Calculated properties

DFT (r2SCAN) gives Ca2Ir4GaSi3 (P-4m2) an absorption of a small sphere in water (400 to 700 nm) of 18 μm²/μm³ and an absorption of a small sphere in water (700 to 1350 nm) of 5.5 μm²/μm³. r²SCAN+rVV10 predicts that Sr2PtSbN (P4/mmm) has a nearest neighbours (Pt–N) of 1.88 Å, a nearest neighbours (Sr–N) of 2.84 Å and a nearest neighbours (Sr–Sb) of 3.40 Å.